Computed values

Si in Fd-3m, interstitial W at the 90° Shockley partial, Burgers vector 1/6⟨112⟩, line along ⟨110⟩, glide plane (111), core structure: glide set, with the single-period reconstruction, one defect per 15.4 Å of line
functional: HSE06 on r2SCAN geometries
remark: not checked against measurements
equilibrium charge state q at the dislocation core for E<sub>F</sub> = E<sub>VBM</sub> + E<sub>g</sub>/2: 0.00 e
equilibrium charge state q in the bulk for E<sub>F</sub> = E<sub>VBM</sub> + E<sub>g</sub>/2: 0.00 e
+1/0 charge-state transition energy at the dislocation core, referenced to the bulk valence band edge: 0.31 eV
ε(+1/0) − E<sub>VBM</sub> in the bulk: 0.37 eV